With GFN1-xTB (tight binding), we obtain for ordered In₀.₅Ga₀.₂₅Al₀.₂₅P (Pm) (-1% uniaxial strain along [010]) an atomic volume of 23.8 Å^3/atom.